Computed values

Within DFT-r2SCAN, Ba1 Ca1 Ga1 O6 Ru1 (space group F-43m) (remark: not the ground state) is found to have an electron effective mass of 1.16 m_e.